Task: estimate the r2SCAN+rVV10 result for VRh₃(110)/CeO₂(110) (remark: this method failed a lab check: work of separation).
Answer: ideal work of separation 3.05 J/m²

Q: What does r2SCAN+rVV10 give for MgO(100)/LiZnN(100)?
A: The ideal work of separation is 1.44 J/m², the shortest interatomic distance across the interface is 1.87 Å and the interface dipole Δ is -0.525 eV.

Q: What does r2SCAN+rVV10 give for TiSi₂(001) [Fddd]/BaSnO₃(100), lattice match 3 (remark: this method failed a lab check: work of separation)?
A: The ideal work of separation is 2.20 J/m².

Q: What does r2SCAN+rVV10 give for Fddd SrN6(001) on F-43m SiGe(110)?
A: The ideal work of separation is 0.782 J/m², the shortest interatomic distance across the interface is 1.77 Å and the interface dipole Δ is -0.277 eV.

Task: estimate the r2SCAN+rVV10 result for LiBr(100)/Zn₃P₂(001).
Answer: ideal work of separation 0.375 J/m², shortest interatomic distance across the interface 2.55 Å and interface dipole Δ -1.22 eV

Q: What does r2SCAN+rVV10 give for SrSn(010)/HgCdO₂(111̄) (remark: this method failed a lab check: work of separation)?
A: The ideal work of separation is 1.19 J/m².

Task: estimate the r2SCAN+rVV10 result for NaI(110)/MoO₃(100).
Answer: ideal work of separation 0.237 J/m², shortest interatomic distance across the interface 2.38 Å and interface dipole Δ -0.544 eV

Task: estimate the r2SCAN+rVV10 result for CaF₂(110)/Sc₂S₃(001).
Answer: ideal work of separation 0.852 J/m², shortest interatomic distance across the interface 2.14 Å and interface dipole Δ -2.88 eV